First-principles data

## tetragonal Ca2MgNi3N3 in #131
r²SCAN results
remark: the magnetic order is undecided
largest local moment: 0.71 Bohr magnetons
J_s: 0.18 T
magnitude of the spin polarization at the Fermi level: 16 %
energy by which FM order is favored over the best competing order: 0.0 meV per magnetic atom

## TaVRu in I4mm
r²SCAN results
remark: the magnetic order is undecided
largest local moment: 0.44 Bohr magnetons
J_s: 0.00 T
magnitude of the spin polarization at the Fermi level: 0.0 %
energy by which FM order is favored over the best competing order: -4 meV per magnetic atom

## cubic V2TcRu in #225
r²SCAN results
largest local moment: 0.48 Bohr magnetons
J_s: 0.14 T
magnitude of the spin polarization at the Fermi level: 61 %
energy by which FM order is favored over the best competing order: 7 meV per magnetic atom

## Zr2TiZn3 in R-3m
r²SCAN results
largest local moment: 0.78 Bohr magnetons
J_s: 0.24 T
magnitude of the spin polarization at the Fermi level: 30 %
energy by which FM order is favored over the best competing order: 14 meV per magnetic atom